{"compound": "elemental ruthenium", "method": "r²SCAN + Boltzmann transport", "phonon-limited resistivity at 295 K (along a) [μΩ cm]": 7.01, "phonon-limited resistivity at 295 K (along c) [μΩ cm]": 5.39, "phonon-limited resistivity at 295 K (averaged over directions) [μΩ cm]": 6.37}
{"compound": "orthorhombic rhodium monosilicide", "method": "RPBE + Boltzmann transport", "remark": "the same calculation in r2SCAN missed its lab check", "phonon-limited resistivity at 295 K (along a) [μΩ cm]": 273, "phonon-limited resistivity at 295 K (along b) [μΩ cm]": 27.6, "phonon-limited resistivity at 295 K (along c) [μΩ cm]": 73.3, "phonon-limited resistivity at 295 K (averaged over directions) [μΩ cm]": 56.0}
{"compound": "orthorhombic Ni3Sb", "system": "cell chosen so that a < b", "method": "RPBE + Boltzmann transport", "remark": "the same calculation in r2SCAN missed its lab check", "phonon-limited resistivity at 295 K (along a) [μΩ cm]": 10.8, "phonon-limited resistivity at 295 K (along b) [μΩ cm]": 19.9, "phonon-limited resistivity at 295 K (along c) [μΩ cm]": 14.6, "phonon-limited resistivity at 295 K (averaged over directions) [μΩ cm]": 14.2}
{"compound": "filled Re3B-type V3PN", "method": "PBEsol + Boltzmann transport", "remark": "the same calculation in r2SCAN missed its lab check; the phonons aren't converged; the mean free path is too short for Boltzmann transport to be reliable", "phonon-limited resistivity at 295 K (along a) [μΩ cm]": 77.7, "phonon-limited resistivity at 295 K (along b) [μΩ cm]": 114, "phonon-limited resistivity at 295 K (along c) [μΩ cm]": 56.1, "phonon-limited resistivity at 295 K (averaged over directions) [μΩ cm]": 76.0}
{"compound": "B2 TiBe", "method": "PBEsol + Boltzmann transport with electron-phonon scattering", "remark": "the same calculation in r2SCAN missed its lab check", "phonon-limited resistivity at 295 K [μΩ cm]": 23.4, "electron mean free path at 295 K, as ρλ over the phonon-limited resistivity [nm]": 14.3}
{"compound": "trigonal NiCuSb2", "space_group": "#164", "method": "PBEsol + Boltzmann transport with electron-phonon scattering", "remark": "the same calculation in r2SCAN missed its lab check", "phonon-limited resistivity at 295 K (along a) [μΩ cm]": 7.38, "phonon-limited resistivity at 295 K (along c) [μΩ cm]": 12.4, "phonon-limited resistivity at 295 K (from the conductivity's mean over directions) [μΩ cm]": 8.54, "electron mean free path at 295 K, as ρλ over the phonon-limited resistivity [nm]": 12.7}
{"compound": "L12 TiPt3", "space_group": "#221", "method": "RPBE + Boltzmann transport with electron-phonon scattering", "remark": "the same calculation in r2SCAN missed its lab check", "phonon-limited resistivity at 295 K [μΩ cm]": 14.7, "electron mean free path at 295 K, as ρλ over the phonon-limited resistivity [nm]": 26.9}
{"compound": "cubic Laves phase HfW2", "method": "r²SCAN + Boltzmann transport with electron-phonon scattering", "remark": "this method missed its lab check", "phonon-limited resistivity at 295 K [μΩ cm]": 10.4, "electron mean free path at 295 K, as ρλ over the phonon-limited resistivity [nm]": 15.4}